First-principles data

With band alignment in G0W0 (on r²SCAN's bands), we obtain for the (100) surface of Ba2BeSiO2N2 (Cmc21) an IP (G0W0) of 4.78 eV and an electron affinity from one-shot GW of 0.36 eV.
Calculations on Ac4FeAl3O12 (Im-3m) with r²SCAN+U yield a formation energy from the elements of -3.47 eV/atom.
Calculations on ZnCo$_{2}$Ge$_{2}$ (#164) with DFT-r2SCAN yield a net spin moment of 0.00 μ_B/atom.
With DFT-r2SCAN, we obtain for the NbTaSi (112) surface (#127) (remark: on (112), next to Ta) an E$_{a}$(CH$_{4}$* dissociation, r2SCAN) of 0.32 eV, a r2SCAN CH$_{4}$(g) dissociative chemisorption barrier of 0.01 eV and a r2SCAN transition-state energy for CH$_{4}$ dissociation of 0.01 eV.